DFT results

With HSE06, we obtain for tetragonal La₅InSe₄ (I4/m) a calculated band gap including spin-orbit coupling of 0.00 eV.
Calculations on monoclinic C₈H₁₂CuN₂O₈S₂ (P2₁/c) with HSE06 yield a calculated smallest direct gap of 4.40 eV.